Simulation summary

At the MVS level, Na2LaYS4 (I-4m2) shows a calculated bandgap energy of 2.94 eV.